DFT results

r2SCAN meta-GGA run on As substituting for Si at the Σ13 (510)[001] symmetric tilt grain boundary in diamond-cubic Si, substituting for Si 0.9 Å from the boundary plane, charge +1, one solute atom per 1.51 nm² (remark: not checked against measurements; no finite-size charge correction) finished: energy change on moving the solute from a substitutional site in bulk Si to the segregation site = -0.19 eV